Relaxed structures from a DFT study of these cases:
- N on O's site with added H near the interface of amorphous HfO2 on amorphous InGa3Zn2O8
- N on O's site near the interface of amorphous HfO2 on amorphous InGa3Zn2O8

They can include metastable forms and reference structures, such as a clean host or a free molecule. Learned potentials proposed many of the starting structures, and made any amorphous part.

A periodic cell (Ga30HHf40In10NO159Zn20, charge +2), relaxed in r2SCAN:
261
Lattice="11 0 0 0 11 0 0 0 25.96" pbc="T T T"
O 6.272 8.407 0.006
Ga 0.862 4.847 0.195
O 0.639 1.343 0.398
Ga 1.802 9.382 0.566
O 4.515 5.741 0.738
O 4.262 10.995 0.665
O 0.447 8.144 0.872
O 3.432 8.461 0.915
Zn 4.777 1.887 0.999
O 10.281 5.855 0.95
In 9.75 2.442 1.103
O 7.726 9.96 1.303
Zn 7.303 0.852 1.691
O 1.828 5.532 1.674
O 7.184 5.866 1.713
Zn 7.083 7.981 1.777
In 9.808 9.793 1.831
O 1.075 10.393 1.976
Ga 1.421 1.306 2.143
O 6.233 2.634 2.14
Zn 5.71 4.58 2.071
Ga 4.493 9.78 2.093
O 3.172 2.036 2.199
Ga 0.511 6.8 2.274
O 0.61 3.048 2.39
O 9.011 7.784 2.376
O 9.367 0.852 2.463
Ga 8.898 5.639 2.539
In 3.471 6.77 2.461
O 8.93 3.744 2.572
Zn 2.628 3.852 2.707
O 5.783 0.061 2.942
O 5.237 8.084 2.854
O 1.725 7.873 3.159
O 4.241 4.897 3.382
O 3.376 10.17 3.523
Zn 7.557 2.885 3.609
O 10.598 5.828 3.569
Zn 4.075 1.023 3.718
Ga 1.533 9.674 3.754
Ga 0.152 4.091 3.873
O 10.3 9.651 4.022
O 1.18 0.772 4.099
O 8.196 6.055 4.319
Ga 6.763 10.653 4.42
In 10.091 0.808 4.501
In 9.063 7.959 4.532
O 1.884 4.286 4.588
Ga 5.453 7.88 4.702
O 7.098 8.899 4.728
O 8.015 1.013 4.877
O 3.477 6.899 4.872
O 10.248 2.992 5.047
O 6.653 3.546 5.139
Ga 3.463 5.053 5.161
O 3.683 2.021 5.262
Ga 7.234 5.198 5.57
O 1.608 9.305 5.616
O 5.887 6.422 5.708
O 5.831 0.305 5.882
In 1.897 1.329 6.019
Ga 2.754 8.015 6.116
Zn 5.053 2.957 6.155
O 4.569 8.7 6.33
O 9.704 7.933 6.533
O 10.824 0.383 6.607
Ga 7.386 1.205 6.662
Zn 10.996 9.363 6.684
Ga 10.45 3.462 6.799
O 4.053 4.555 6.874
Ga 4.713 10.425 7.009
O 1.095 2.78 7.308
O 7.949 5.214 7.309
O 3.023 0.05 7.38
O 10.551 5.198 7.378
Zn 5.602 7.216 7.39
O 6.292 2.381 7.573
O 9.093 2.407 7.578
O 8.256 10.845 7.646
Ga 9.138 6.623 7.694
O 2.11 7.352 7.717
Zn 1.146 5.704 8.13
Ga 9.836 0.716 8.176
O 7.336 7.644 8.251
O 5.734 10.454 8.526
O 0.483 9.712 8.639
In 7.697 3.631 8.682
Ga 7.391 9.483 8.655
Ga 4.22 4.637 8.807
O 4.571 6.63 8.905
Ga 2.232 10.307 8.873
Zn 1.781 2.603 9.015
Zn 5.438 1.511 9.137
O 3.786 2.839 9.175
O 9.96 6.921 9.414
Ga 2.874 7.364 9.478
O 2.43 5.404 9.611
O 6.038 4.611 9.706
O 3.467 9.164 9.659
O 8.96 9.435 9.844
O 1.931 0.735 9.955
O 9.895 1.038 10.024
O 7.191 1.997 10.035
Ga 10.737 8.636 9.953
In 6.328 6.697 10.178
O 6.43 8.908 10.399
O 8.79 4.226 10.572
O 1.344 7.754 10.606
Ga 4.873 9.912 10.701
O 4.866 0.728 10.803
O 1.161 3.095 10.767
Ga 9.493 5.928 10.932
Ga 8.31 0.924 11.022
Zn 0.458 0.37 11.105
In 3.265 1.933 11.225
Zn 7.101 3.43 11.444
Ga 1.857 4.751 11.392
Ga 8.054 8.951 11.37
O 3.568 3.945 11.75
O 0.001 5.263 11.72
N 8.092 7.069 11.661
O 4.938 6.731 11.779
O 10.979 9.512 11.806
In 10.25 3.132 12.01
O 7.925 10.543 12.248
O 8.109 2.056 12.525
Ga 4.597 5.149 12.536
Ga 1.11 7.966 12.478
O 4.822 9.504 12.491
O 10.85 1.238 12.75
O 2.147 6.227 12.827
O 2.697 0.803 12.883
O 6.384 4.473 12.918
H 6.948 5.291 13.042
O 7.572 6.931 13.048
Zn 5.717 7.949 13.136
O 1.24 3.598 13.352
O 10.609 7.305 13.427
Zn 10.272 10.377 13.421
Zn 3.497 10.157 13.629
O 9.652 4.177 13.796
Hf 0.304 5.407 13.897
O 2.139 8.582 13.978
Hf 7.358 0.822 14.131
Hf 1.463 1.785 14.113
O 4.325 5.229 14.382
Zn 8.967 7.175 14.578
O 5.652 2.074 14.666
Hf 3.182 6.929 14.734
O 8.87 10.642 14.737
O 4.987 7.892 14.907
O 0.532 10.834 15.007
Hf 5.726 4.019 15.162
O 6.07 10.616 15.258
O 8.362 2.082 15.368
O 1.701 5.636 15.395
O 2.909 2.32 15.492
O 3.282 10.515 15.524
O 7.361 5.007 15.584
O 10.109 5.846 15.638
O 0.192 2.273 15.677
Hf 9.204 3.963 15.853
O 7.983 7.971 15.995
Hf 9.889 0.804 16.106
Hf 4.544 0.958 16.117
Hf 1.531 9.467 16.177
Hf 6.16 8.853 16.43
O 2.727 7.711 16.579
O 0 8.059 16.664
Hf 1.786 2.97 17.149
O 5.344 3.961 17.059
O 10.972 4.096 17.119
Hf 0.703 6.175 17.119
O 5.505 7.162 17.52
O 10.189 10.346 17.47
O 5.917 1.2 17.584
O 8.436 4.234 17.713
Hf 9.151 8.477 17.698
Hf 6.863 5.592 17.847
O 9.483 1.801 17.87
O 3.474 1.868 17.885
O 4.939 9.694 17.91
O 7.506 9.682 17.853
O 2.123 10.098 17.89
O 2.2 4.791 18.02
Hf 3.69 8.054 18.45
O 1.011 1.737 18.514
O 8.253 6.843 18.617
Hf 5.248 2.806 18.835
Hf 10.044 3.62 18.944
O 10.748 5.746 18.921
O 1.66 7.476 18.954
Hf 10.076 0.389 19.242
Hf 6.407 10.928 19.206
Hf 2.667 0.489 19.331
O 6.093 4.726 19.442
O 10.14 8.433 19.503
O 3.848 6.434 19.67
O 6.907 2.067 19.786
Hf 1.783 5.59 19.938
O 4.623 0.922 19.97
O 3.247 9.405 20.071
O 8.358 10.78 20.085
O 0.774 10.774 20.184
O 0.727 3.868 20.317
O 8.841 4.526 20.275
O 9.864 2.05 20.448
O 4.174 3.434 20.45
Hf 9.467 6.502 20.458
Hf 0.968 8.754 20.504
O 6.125 9.742 20.902
O 2.354 1.599 21.119
Hf 4.734 5.318 21.213
Hf 7.577 3.25 21.287
O 0.412 6.782 21.258
O 8.033 7.675 21.286
Hf 0.545 2.259 21.552
O 2.655 5.582 21.753
Hf 8.09 9.62 21.791
Hf 4.363 9.043 21.872
O 10.259 9.439 21.913
Hf 4.191 2.012 22.031
O 6.633 4.902 21.996
O 5.28 7.178 22.016
O 2.283 8.43 22.133
O 6.21 2.14 22.499
O 9.147 5.741 22.481
O 4.224 10.963 22.517
O 8.7 2.812 22.91
O 4.238 3.977 22.917
Hf 7.233 6.682 22.954
O 0.48 3.467 23.125
Hf 1.632 6.761 23.091
O 0.423 0.925 23.236
O 7.166 8.715 23.461
O 8.659 10.757 23.458
Hf 10.649 10.138 23.725
Hf 9.664 4.367 23.853
O 3.165 1.716 24.009
O 0.349 8.205 23.974
O 4.263 8.922 24.013
Hf 7.098 2.208 24.408
O 3.097 6.359 24.413
O 0.307 5.788 24.51
O 5.791 5.972 24.47
Hf 3.921 10.86 24.564
O 6.071 0.316 24.696
Hf 1.269 2.171 24.679
O 8.454 6.64 24.743
Hf 4.14 4.483 24.809
O 8.018 3.96 25.017
O 1.919 10.309 24.961
Hf 7.495 9.948 25.133
O 5.422 3.001 25.409
Hf 10.189 7.359 25.391
Hf 4.628 7.462 25.363
O 10.665 3.499 25.523
O 2.326 3.817 25.484
O 9.59 9.417 25.466
Zn 7.213 5.502 25.811
O 8.217 1.312 25.881

A periodic cell (Ga30HHf40In10NO159Zn20, charge +2), relaxed in r2SCAN:
261
Lattice="11 0 0 0 11 0 0 0 25.96" pbc="T T T"
O 6.276 8.403 0.003
Ga 0.865 4.844 0.193
O 0.637 1.337 0.397
Ga 1.803 9.377 0.565
O 4.517 5.739 0.737
O 4.277 10.993 0.665
O 10.28 5.851 0.95
O 0.453 8.136 0.872
O 3.435 8.46 0.913
Zn 4.779 1.887 0.994
In 9.748 2.44 1.1
O 7.72 9.96 1.303
Zn 7.3 0.848 1.7
O 1.829 5.529 1.673
O 7.183 5.862 1.711
Zn 7.08 7.977 1.774
In 9.803 9.792 1.83
O 1.07 10.389 1.974
Ga 1.418 1.303 2.14
O 6.23 2.63 2.143
Zn 5.707 4.577 2.065
Ga 4.497 9.779 2.095
O 3.169 2.034 2.191
Ga 0.511 6.796 2.274
O 0.606 3.046 2.386
O 9.008 7.782 2.371
O 9.36 0.851 2.465
Ga 8.896 5.635 2.536
In 3.472 6.769 2.453
O 8.928 3.741 2.57
Zn 2.623 3.849 2.699
O 5.237 8.083 2.853
O 5.784 0.061 2.961
O 1.725 7.868 3.161
O 4.237 4.896 3.377
O 3.373 10.171 3.518
Zn 7.555 2.887 3.611
O 10.596 5.824 3.568
Zn 4.077 1.026 3.709
Ga 1.533 9.673 3.749
Ga 0.145 4.085 3.871
O 10.293 9.646 4.022
O 1.176 0.774 4.094
O 8.191 6.049 4.317
Ga 6.752 10.655 4.447
In 10.085 0.801 4.498
In 9.049 7.957 4.524
O 1.878 4.276 4.583
Ga 5.445 7.878 4.702
O 7.088 8.896 4.735
O 8.013 1.004 4.898
O 3.481 6.9 4.87
O 10.232 2.985 5.039
O 6.654 3.542 5.144
Ga 3.457 5.05 5.15
O 3.694 2.026 5.253
Ga 7.23 5.195 5.573
O 1.603 9.309 5.61
O 5.891 6.426 5.712
O 5.842 0.292 5.93
In 1.9 1.349 6.001
Ga 2.746 8.016 6.107
Zn 5.058 2.956 6.161
O 4.557 8.704 6.336
O 9.687 7.93 6.526
O 10.814 0.377 6.596
Ga 7.404 1.204 6.689
Zn 10.982 9.356 6.662
Ga 10.421 3.444 6.794
O 4.046 4.559 6.859
Ga 4.704 10.42 7.041
O 1.074 2.775 7.298
O 7.947 5.2 7.309
O 3.013 0.069 7.369
O 10.536 5.183 7.358
Zn 5.588 7.221 7.389
O 6.292 2.377 7.588
O 9.074 2.381 7.586
Ga 9.137 6.608 7.678
O 2.065 7.358 7.695
O 8.248 10.824 7.682
Zn 1.124 5.698 8.113
Ga 9.847 0.683 8.182
O 7.326 7.628 8.266
O 0.428 9.737 8.637
O 5.716 10.417 8.578
In 7.69 3.631 8.71
Ga 7.39 9.459 8.681
Ga 4.201 4.66 8.787
Ga 2.184 10.335 8.844
O 4.535 6.657 8.896
Zn 1.753 2.626 9.01
Zn 5.422 1.584 9.154
O 3.754 2.869 9.158
O 9.977 6.918 9.387
Ga 2.835 7.381 9.45
O 6.009 4.635 9.643
O 2.4 5.423 9.595
O 3.423 9.18 9.592
O 1.907 0.755 9.94
O 8.934 9.392 9.9
O 9.881 1.008 10.028
Ga 10.725 8.642 9.967
O 7.177 2.027 10.088
In 6.303 6.681 10.16
O 6.399 8.869 10.434
O 8.795 4.223 10.568
O 1.332 7.771 10.612
Ga 4.852 9.949 10.586
O 4.833 0.761 10.77
O 1.14 3.119 10.763
Ga 9.518 5.913 10.889
Ga 8.301 0.91 11.027
Zn 0.46 0.375 11.112
In 3.241 1.969 11.215
Ga 1.855 4.78 11.386
Ga 8.006 8.926 11.417
Zn 7.132 3.418 11.547
O 3.544 3.979 11.733
O 0.005 5.283 11.727
N 8.101 7.019 11.655
O 4.957 6.684 11.787
O 10.984 9.52 11.826
In 10.251 3.131 12.023
O 7.86 10.535 12.257
O 4.67 9.556 12.383
O 8.19 2.023 12.543
Ga 4.701 5.063 12.538
Ga 1.114 7.981 12.495
O 10.864 1.238 12.755
O 2.123 6.257 12.848
O 2.673 0.848 12.872
O 6.382 4.403 12.954
H 7.295 5.824 13.073
O 7.667 6.766 13.051
Zn 5.443 8.011 13.076
O 1.243 3.611 13.348
O 10.607 7.32 13.447
Zn 10.293 10.396 13.437
Zn 3.431 10.204 13.614
O 9.66 4.183 13.804
Hf 0.309 5.404 13.903
O 2.135 8.586 14.007
Hf 7.362 0.817 14.139
Hf 1.451 1.807 14.125
O 4.336 5.22 14.389
O 5.659 2.054 14.663
Hf 3.174 6.883 14.739
Zn 9.123 7.261 14.7
O 8.883 10.639 14.74
O 4.979 7.897 14.894
O 0.545 10.855 15.031
Hf 5.814 4.031 15.076
O 6.078 10.601 15.249
O 8.353 2.082 15.384
O 1.71 5.601 15.407
O 2.89 2.314 15.501
O 3.298 10.522 15.519
O 7.419 5.035 15.602
O 0.143 2.309 15.658
O 10.152 5.83 15.665
Hf 9.242 3.947 15.869
O 7.998 7.991 15.994
Hf 9.888 0.806 16.117
Hf 4.558 0.975 16.109
Hf 1.552 9.463 16.169
Hf 6.164 8.852 16.428
O 2.719 7.685 16.585
O 10.996 8.061 16.653
O 5.414 3.936 17.013
O 0.002 4.094 17.15
Hf 0.732 6.183 17.137
Hf 1.804 2.98 17.161
O 5.512 7.153 17.498
O 10.191 10.347 17.481
O 5.928 1.185 17.579
O 8.464 4.227 17.723
Hf 9.154 8.482 17.723
Hf 6.875 5.577 17.811
O 9.495 1.801 17.881
O 3.495 1.88 17.886
O 4.947 9.681 17.914
O 7.506 9.677 17.859
O 2.148 10.083 17.886
O 2.23 4.796 18.033
Hf 3.699 8.05 18.447
O 1.03 1.721 18.501
O 8.264 6.836 18.61
Hf 5.272 2.817 18.807
O 10.764 5.748 18.932
Hf 10.057 3.618 18.956
O 1.666 7.474 18.958
Hf 10.09 0.387 19.249
Hf 6.414 10.929 19.209
Hf 2.684 0.483 19.324
O 6.101 4.729 19.421
O 10.151 8.433 19.512
O 3.861 6.439 19.674
O 6.92 2.066 19.778
Hf 1.795 5.588 19.948
O 4.635 0.915 19.968
O 3.257 9.398 20.075
O 8.369 10.778 20.085
O 0.792 10.77 20.182
O 0.748 3.861 20.318
O 8.856 4.523 20.287
O 4.198 3.43 20.439
O 9.882 2.046 20.456
Hf 9.474 6.499 20.46
Hf 0.983 8.753 20.512
O 6.136 9.741 20.906
O 2.369 1.596 21.112
Hf 4.749 5.314 21.203
Hf 7.584 3.245 21.285
O 0.42 6.78 21.265
O 8.043 7.675 21.287
Hf 0.563 2.254 21.555
O 2.669 5.583 21.758
Hf 8.099 9.62 21.793
Hf 4.375 9.04 21.872
O 10.271 9.443 21.916
Hf 4.205 2.007 22.019
O 6.644 4.9 21.987
O 5.292 7.175 22.016
O 2.29 8.429 22.139
O 6.223 2.134 22.496
O 9.154 5.744 22.488
O 4.233 10.96 22.517
O 8.708 2.807 22.909
O 4.248 3.97 22.91
Hf 7.238 6.682 22.954
O 0.492 3.464 23.127
Hf 1.637 6.76 23.094
O 0.434 0.922 23.236
O 7.171 8.715 23.46
O 8.667 10.755 23.462
Hf 10.657 10.138 23.73
Hf 9.673 4.361 23.849
O 3.173 1.714 24.009
O 0.354 8.204 23.978
O 4.268 8.92 24.013
Hf 7.106 2.207 24.408
O 3.101 6.354 24.415
O 0.31 5.786 24.511
O 5.793 5.967 24.467
Hf 3.929 10.858 24.562
O 6.077 0.314 24.693
Hf 1.278 2.168 24.681
O 8.452 6.648 24.748
Hf 4.145 4.479 24.8
O 8.026 3.959 25.014
O 1.925 10.31 24.964
Hf 7.498 9.946 25.134
O 5.429 3.001 25.407
Hf 10.191 7.356 25.392
Hf 4.631 7.458 25.361
O 10.67 3.495 25.522
O 2.331 3.815 25.484
O 9.594 9.417 25.473
Zn 7.217 5.5 25.808
O 8.217 1.312 25.885

A periodic cell (Ga30HHf40In10NO159Zn20, charge +1, net moment 1 μB), relaxed in r2SCAN:
261
Lattice="11 0 0 0 11 0 0 0 25.96" pbc="T T T"
O 6.322 8.398 0
Ga 0.918 4.835 0.188
O 0.687 1.325 0.369
Ga 1.846 9.36 0.548
O 4.556 5.736 0.736
O 4.306 10.983 0.652
O 0.534 8.086 0.848
O 10.325 5.827 0.933
O 3.477 8.453 0.904
Zn 4.814 1.876 0.993
In 9.791 2.438 1.093
O 7.751 9.955 1.307
Zn 7.337 0.845 1.71
O 1.872 5.507 1.674
O 7.211 5.854 1.708
Zn 7.111 7.967 1.777
In 9.837 9.793 1.816
O 1.094 10.371 1.94
Ga 1.448 1.289 2.128
O 6.264 2.616 2.135
Zn 5.742 4.567 2.078
Ga 4.528 9.769 2.088
O 3.2 2.023 2.179
Ga 0.546 6.771 2.268
O 9.052 7.762 2.335
O 0.632 3.032 2.368
O 9.384 0.852 2.455
O 8.94 3.724 2.549
Ga 8.923 5.613 2.533
In 3.503 6.759 2.46
Zn 2.67 3.833 2.707
O 5.258 8.073 2.854
O 5.803 0.05 2.956
O 1.748 7.853 3.154
O 4.272 4.896 3.383
O 3.386 10.157 3.492
Zn 7.593 2.86 3.62
O 10.619 5.797 3.552
Zn 4.09 1.003 3.707
Ga 1.542 9.659 3.731
Ga 0.185 4.065 3.87
O 10.329 9.634 3.974
O 1.195 0.753 4.062
O 8.204 6.039 4.3
Ga 6.766 10.643 4.45
In 10.099 0.786 4.492
In 9.075 7.949 4.484
O 1.916 4.267 4.564
Ga 5.463 7.882 4.712
O 7.115 8.882 4.693
O 8.024 0.985 4.904
O 3.483 6.897 4.878
O 10.26 2.955 5.01
O 6.639 3.545 5.101
O 3.693 1.99 5.248
Ga 3.481 5.051 5.164
Ga 7.221 5.188 5.547
O 1.628 9.318 5.593
O 5.89 6.423 5.708
O 5.857 0.25 5.936
In 1.91 1.273 5.997
Zn 5.071 2.915 6.144
Ga 2.768 8.026 6.119
O 4.583 8.692 6.347
O 9.736 7.908 6.451
O 10.809 0.335 6.55
Ga 7.425 1.145 6.726
Zn 0.011 9.329 6.666
Ga 10.441 3.404 6.777
O 4.08 4.529 6.853
Ga 4.731 10.399 7.082
O 1.062 2.678 7.292
O 7.893 5.213 7.298
O 10.504 5.151 7.266
O 3.024 0.035 7.378
Zn 5.646 7.21 7.412
O 9.069 2.334 7.531
O 6.279 2.336 7.566
Ga 9.075 6.646 7.612
O 2.053 7.426 7.707
O 8.268 10.781 7.729
Ga 9.882 0.642 8.173
Zn 0.927 5.89 8.194
O 7.372 7.681 8.205
O 0.394 9.791 8.639
O 5.727 10.465 8.615
In 7.678 3.596 8.652
Ga 4.197 4.646 8.777
Ga 7.392 9.455 8.813
O 4.543 6.631 8.9
Ga 2.182 10.325 8.863
Zn 1.772 2.614 8.996
Zn 5.394 1.536 9.183
O 3.753 2.869 9.197
O 10.187 6.89 9.181
Ga 2.829 7.395 9.46
O 2.356 5.471 9.572
O 3.443 9.18 9.581
O 5.995 4.566 9.671
O 1.941 0.754 9.955
O 9.911 1.02 10.002
O 7.162 1.984 10.02
Ga 10.681 8.677 9.979
O 8.907 9.344 10.019
In 6.241 6.634 10.238
O 8.878 4.095 10.43
O 6.356 8.878 10.483
Ga 9.576 5.819 10.628
O 1.312 7.838 10.62
O 1.149 3.143 10.732
Ga 4.81 9.938 10.691
O 4.807 0.767 10.868
Ga 8.311 0.927 10.979
Zn 0.504 0.38 11.127
N 8.164 6.906 11.104
In 3.212 2.011 11.28
Ga 1.819 4.841 11.329
Zn 7.013 3.4 11.438
Ga 7.926 8.782 11.617
O 10.984 5.323 11.657
O 3.447 4.032 11.817
O 10.957 9.559 11.836
In 10.245 3.112 11.902
O 4.973 6.678 11.912
O 7.911 10.602 12.202
O 4.462 9.461 12.43
O 8.125 2.073 12.502
Ga 1.036 8.062 12.514
Ga 4.687 5.054 12.622
O 10.744 1.217 12.69
O 2.503 0.958 12.924
O 2.038 6.321 12.853
O 6.223 4.105 12.995
Zn 5.605 8.105 13.176
Zn 9.871 10.492 13.178
O 0.908 3.619 13.347
O 7.518 8.131 13.314
H 8.453 4.738 13.392
O 10.512 7.361 13.433
O 9.319 4.362 13.611
Zn 3.276 10.287 13.595
Hf 0.254 5.489 13.858
Hf 7.206 0.896 14.069
O 1.996 8.648 14.07
Hf 1.218 1.816 14.23
O 4.31 5.226 14.472
Zn 8.905 7.502 14.507
Hf 3.135 6.947 14.707
O 8.72 10.691 14.711
O 5.42 1.923 14.766
O 4.894 7.923 14.974
Hf 5.735 3.93 15.102
O 0.427 0.028 15.193
O 6.073 10.52 15.235
O 10.528 2.423 15.296
O 1.666 5.659 15.332
O 8.015 2.132 15.41
O 3.118 10.62 15.501
O 2.471 2.525 15.604
O 7.328 4.993 15.617
O 10.144 5.732 15.626
Hf 9.177 3.932 15.878
Hf 9.675 0.817 16.086
O 8.005 7.819 16.155
Hf 1.434 9.525 16.188
Hf 4.666 0.653 16.268
Hf 6.19 8.773 16.384
O 2.626 7.691 16.582
O 10.942 8.037 16.684
O 5.387 3.949 17.07
O 0.117 3.966 17.138
Hf 0.725 6.171 17.067
Hf 1.977 3.067 17.402
O 10.161 10.341 17.475
O 6.086 1.181 17.648
O 5.503 7.209 17.581
O 4.832 9.805 17.605
O 8.512 4.266 17.727
Hf 6.884 5.614 17.773
Hf 9.144 8.465 17.778
O 3.597 1.808 17.909
O 9.498 1.821 17.884
O 7.472 9.656 17.908
O 2.155 10.021 17.927
O 2.313 4.973 18.015
Hf 3.66 8.118 18.394
O 1.076 1.634 18.533
O 8.261 6.816 18.694
Hf 5.377 2.813 18.814
Hf 10.111 3.612 18.933
O 10.794 5.743 18.897
O 1.685 7.549 19.024
Hf 10.24 0.417 19.202
Hf 6.592 0.004 19.284
Hf 2.783 0.423 19.351
O 6.157 4.753 19.413
O 10.16 8.413 19.563
O 3.878 6.496 19.685
O 7.038 2.096 19.821
Hf 1.838 5.663 19.94
O 4.756 0.923 19.997
O 3.441 9.441 20.047
O 8.513 10.802 20.112
O 0.883 3.839 20.209
O 0.877 10.752 20.229
O 8.933 4.503 20.294
O 9.983 2.059 20.449
O 4.263 3.431 20.42
Hf 9.498 6.478 20.456
Hf 0.961 8.752 20.563
O 6.253 9.762 20.929
O 2.462 1.577 21.097
Hf 4.794 5.332 21.159
Hf 7.661 3.276 21.326
O 0.442 6.75 21.291
O 8.12 7.679 21.331
Hf 0.662 2.273 21.521
O 2.718 5.574 21.752
Hf 8.199 9.625 21.817
Hf 4.468 9.038 21.856
Hf 4.286 2.006 22.009
O 6.681 4.912 21.984
O 5.361 7.177 22.014
O 10.353 9.431 21.961
O 2.364 8.415 22.099
O 6.29 2.135 22.512
O 9.171 5.706 22.495
O 4.306 10.954 22.515
O 8.768 2.791 22.938
O 4.302 3.966 22.895
Hf 7.285 6.684 22.965
O 0.547 3.475 23.094
Hf 1.702 6.755 23.088
O 0.505 0.929 23.209
O 7.23 8.727 23.471
O 8.752 10.752 23.49
Hf 10.751 10.147 23.768
Hf 9.728 4.353 23.858
O 3.228 1.704 24.001
O 0.425 8.199 23.985
O 4.315 8.908 24.008
Hf 7.155 2.201 24.423
O 3.157 6.346 24.409
O 0.363 5.777 24.499
O 5.842 5.959 24.471
Hf 3.978 10.847 24.55
O 6.125 0.306 24.696
Hf 1.332 2.169 24.662
Hf 4.2 4.474 24.783
O 8.499 6.649 24.753
O 1.953 10.295 24.939
O 8.084 3.95 25.034
Hf 7.555 9.95 25.141
O 5.475 2.995 25.405
Hf 10.248 7.344 25.39
Hf 4.678 7.451 25.368
O 10.731 3.481 25.512
O 2.384 3.814 25.465
O 9.665 9.415 25.499
Zn 7.265 5.494 25.81
O 8.266 1.291 25.885
